Computed values

Cd2Ag2K2SeS3 in P1, no. 1
functional: r²SCAN
harmonic mean of the directional hole effective masses: 1.010 m_e
max. Γ phonon freq. (computed cell): 337.6 1/cm

MgCd2SeTe2 in Imm2, no. 44
functional: PBEsol
harmonic mean of the directional hole effective masses: 0.229 m_e
polycrystalline shear modulus in the Voigt-Reuss-Hill approximation: 13.90 GPa
Young's modulus (Voigt–Reuss–Hill average): 37.63 GPa
Poisson's ratio (Hill): 0.354
aggregate compressional wave velocity VP: 3.466 km s⁻¹

Sb3AsO4F4 in P1, no. 1
functional: LDA
harmonic mean of the directional hole effective masses: 1.277 m_e

CdNaTlO2 in C2/m, no. 12
functional: r²SCAN
remark: doubtful
harmonic mean of the directional hole effective masses: 3.618 m_e